Computed values

| Crystal | Space group | Case | Functional | Remark | Result |
|---|---|---|---|---|---|
| C5Si3TaTi | No. 156 | tungsten-for-tantalum substitution (WTa), 1 in 4 | r2SCAN+SOC | - | density of states within about 0.4 eV of the Fermi level 0.170 states/eV per atom |
| BiCsSn(10-10) slab | No. 186 | 4.0 Å film | PBEsol | - | surface energy 0.32 J/m² |
| BeCd3Te6Zn2 | No. 1 | manganese-for-zinc substitution (MnZn) (site 1 of 2), 1 in 4 | HSE06 | - | calculated widest gap near the Fermi level 1.940 eV; calculated gap between filled and empty levels 1.940 eV; net spin moment of the cell 5 μB; largest spin moment on one atom 4.616 μB |
| Mg2ZnNiO4 | Pm | - | rigid-ion Morse (force field) | doubtful: the cell and its end members may not have kept one structure | energy of mixing from MgZnO2 and MgNiO2 in the P3m1 structure 20.55 meV/atom |
| AlGa4Ni5(110) slab | No. 123 | 8.2 Å film | LDA | - | work function 4.93 eV |
| nickel metavanadate (NiV2O6) | No. 38 | (010) slab, 8.0 Å film | r²SCAN | - | ionization potential 7.13 eV |
| KO2Tl(11-20) slab | No. 166 | 3.4 Å film | LDA | - | electron affinity 3.19 eV |
| V5Au | Cmmm | (100) surface, 8.7 Å film | MACE-MPA-0 (machine-learned potential) | - | surface energy 2.12 J/m² |
| LaAg2Si2 | I4/mmm | (100) surface, 4.3 Å film | r²SCAN | - | work function 3.67 eV |
| MgCd2HgTe4 | P3m1 | (11-20) surface, 11.5 Å film | r²SCAN | - | ionization potential 5.55 eV |
| RbUO3 | Pm-3m | K substituting for Rb, 1 in 8 | TASK | - | net spin moment of the cell 7.994 μB; largest spin moment on one atom 1.152 μB |
| TiRh3 | Pm-3m | Lu substituting for Ti, 25% Lu | HSE12s | - | density of states within about 0.4 eV of the Fermi level 0.602 states/eV per atom |
| CuGaSTe(010) slab | No. 9 | 4.0 Å film | HSE06 | - | mean distance to the nearest neighbour 2.294 Å; distance between the film's outermost nuclei 2.468 Å; shortest distance between two atoms 2.192 Å |
| Ba2AuSb | Fm-3m | - | PET-OMat-S (machine-learned potential) | - | shear modulus (Hill average) 15.09 GPa; Young's modulus (Hill average) 38.77 GPa; Poisson's ratio (Hill average) 0.285; longitudinal speed of sound in a polycrystal 2.716 km/s; transverse speed of sound in a polycrystal 1.490 km/s; elastic Debye temperature 149.4 K |
| Ag2La6Zn(11-20) slab | No. 164 | 10.9 Å film | SG4 | - | work function 2.81 eV |
| magnesium orthosilicate (Mg2SiO4) | No. 164 | selenium-for-silicon substitution (SeSi), 1 in 6 | PET-OMat-S (machine-learned potential) | - | substitution energy 7.65 eV |
| Au3GaSn | P21/m | - | MACE-MPA-0 (machine-learned potential) | - | volume 21.2 Å³ per atom |
| CHf2N(100) slab | No. 129 | 8.0 Å film | HSE06 | - | calculated band gap 0.00 eV |
| AgAuCuSn(100) slab | No. 11 | 10.2 Å film | HSE06 | doubtful: it includes the strain energy of another functional's geometry | surface energy 0.60 J/m² |
| AgCdKSe2 | No. 2 | copper-for-silver substitution (CuAg) (site 2 of 2), 1 in 6 | PBE0 | doubtful: the step to a band edge, which was taken from another method's bands, may not hold here | calculated widest gap near the Fermi level 3.341 eV; calculated gap between filled and empty levels 3.341 eV |
| chalcopyrite AgInSe2 | I-42d | Ni substituting for Ag, 1 in 8 | PBEsol | - | substitution energy 0.54 eV |
| Ge2MnNiSr(100) slab | No. 119 | 8.3 Å film | HSE06 | - | density of states within about 0.2 eV of the Fermi level 0.276 states/eV per atom; spin polarisation near the Fermi level 47.55 %; largest spin moment on one atom 3.965 μB |
| S4SnV | No. 13 | ultrathin sheet, 1 layer | r2SCAN+D3(BJ) | - | ionization potential 6.37 eV |
| Ca6GePd2(10-10) slab | No. 189 | 20.1 Å film | BEEF-vdW | - | density of states within about 0.2 eV of the Fermi level 0.771 states/eV per atom |